Calculated properties

| Formula | Case | Method | Remark | Segregation energy from a substitutional site in bulk MoSi2 (negative if bound) (most stable site) [eV] |
|---|---|---|---|---|
| Ti substituting for Mo at the coincidence interface of tetragonal MoSi2(110) with Ti-terminated TiN(111) | one solute atom per 0.71 nm², matched at 4:9 surface cells, rotated by 0.1°, TiN strained by 0.9% and 0.6% | DFT (PBEsol) | not checked against measurements; an idealized interface, with no sites tried inside the TiN | -0.16 |
| substitutional Ti on Si sites at the (114)[1-10] symmetric tilt grain boundary of C11b-MoSi2 | 1 solute atom per 0.81 nm² | DFT (PBEsol) | not checked against measurements | -1.48 |